crystal & space group & case & theory & result \\
\hline
tin(IV) fluoride (SnF$_{4}$) & I4/mmm & $\mathrm{Al_{Sn}}$ defect, 1 of 5 replaced & r2SCAN+D3(BJ) & cell parameter a 3.971 angstrom; c-axis lattice parameter 7.886 angstrom; mean dopant-site bond length (CN = 6) 1.815 angstrom; volumetric strain based on volume per atom -3.272 % \\
SrPbTi$_{2}$O$_{6}$ & Fm$\bar{3}$m & - & MACE-MPA-0 (machine-learned potential) & E$_{form}$ -2.9 eV per atom \\